Compound & System & Method & Remark & Quadrupole coupling C_Q of ⁷¹Ga [MHz] & Field-gradient asymmetry η \\
\hline
amorphous InGaZnO4 (cooled at 3 K/ps) & Ga atom (bonded to 4 O; 2.81 Å from the defect) at interstitial H (charge -1; as a hydroxyl; nearest metals In at 2.5 Å, Zn at 2.6 Å, In at 2.6 Å, Ga at 2.8 Å and Zn at 2.8 Å) & DFT-r2SCAN & such values missed their lab check; a learned potential made the glass; it may ionize in a larger cell; metals trap two of the electrons, and in HSE06 such forms are almost never as stable as charge +1 & 22.4 & 0.42 \\